DFT results

ScGe₂ (Cmcm), (001) in-plane biaxial strain of -2.4%, no out-of-plane cell relaxation | TM | DOS within ~0.2 eV of E_F: 0.363 states/eV per atom